Calculated properties

a Si dangling bond (backed by three O) near the interface of SiO2 on Si(001), 3.1 Å into the amorphous SiO2 from interface 1, total charge 0, reaction: Si• + NH3 → Si-NH2 + H
functional: LC-ωPBE
remark: one path at one site in one model; the bonds that change differ from those named; not checked against measurements
energy of the transition state with respect to the neutral dangling bond plus free NH3: 0.26 eV